r²SCAN+rVV10 run on NdCd(110)/AlGaN2(100) [wurtzite (11-20)] stack finished: shortest interatomic distance across the interface = 2.33 Å, interfacial dipole = -1.06 eV